r²SCAN with hybrid band edges gives the amorphous Nb2Zr2O9–ML WSe2 interface (remark: a learned potential made the glass; this method failed its lab check) an electron tunneling barrier of 0.16 eV.

r²SCAN with HSE06 band edges predicts that TiZn3 on CdZnTe2(001) (remark: this method failed its lab check) has a Schottky barrier height for electrons of 0.61 eV and a Schottky barrier height for holes of 0.86 eV.

r²SCAN with hybrid band edges gives the amorphous TiO2–InAlAs2 interface (remark: a learned potential made the glass; this method failed its lab check) an electron tunneling barrier of 0.384 eV.

r²SCAN with HSE06 band edges predicts that Er3Si5 on Cd2SeTe(001) (remark: this method failed a lab check: a barrier's change between two contacts on one III–V crystal; this method failed a lab check: a barrier's change between two nitrides or other such compounds on Si or Ge; 4f levels left out) has a Schottky barrier height for electrons of -0.47 eV and a Schottky barrier height for holes of 1.57 eV.